With r2SCAN+SOC, we obtain for orthorhombic Li2AgCl3 (Immm) a volume of 19.1 Å³/atom. With rMS-RPBEl, we obtain for cubic lithium arsenide (Fm-3m) an energy of formation of -0.69 eV/atom. Experimentally, Li3As (P63/mmc) has a formation enthalpy of -340 kJ/mol. With HSE06, we obtain for tetragonal Cs2NiF5 (P4/mmm) a largest spin moment on one atom of 0.881 μB. With r²SCAN, we obtain for InSbO3 (R3m) (at 1.5 GPa) a static permittivity of 9.1. Calculations on orthorhombic ordered Mg0.25Zn0.75Te0.25S0.5Se0.25 (Amm2) with r²SCAN (remark: doubtful) yield a static permittivity of 9.2. With PBEsol, we obtain for triclinic TeS (P1) (-1% biaxial strain in the (001) plane) (remark: doubtful) a static permittivity of 36.4. Calculations on Cu2CdSiSe4 (Pmn21) (-1% uniaxial strain along [100]) with r²SCAN yield a calculated smallest direct gap of 0.814 eV. With PBEsol, we obtain for MgRhCu2 (P4/mmm) (remark: without LO-TO splitting) a top optical phonon of 331 cm-1. Calculations on orthorhombic NaBiZr2O6 (Imm2) with r²SCAN yield a calculated smallest direct gap of 3.811 eV. Calculations on Bi2Te2Se (P21/m) with rev-vdW-DF2 yield a calculated smallest direct gap of 0.529 eV. Experiment gives Bi2Te2Se (R-3m) a band gap of 0.3 eV. Calculations on monoclinic GaAlS2Se (Cm) (+1.2% uniaxial strain along [010]) with HSE06 yield a calculated band gap of 2.97 eV. Calculations on tetragonal Co5Ni (P4/mmm) with r²SCAN (remark: without LO-TO splitting) yield a top optical phonon of 275 cm-1.